Calculated properties

Calculations on the (11-20) Cd$_2$ZnSTe$_2$ surface (P3m1, trigonal) (t$_{film}$ = 4.3 Å) with GGA-PBE yield an electron affinity of 3.18 eV.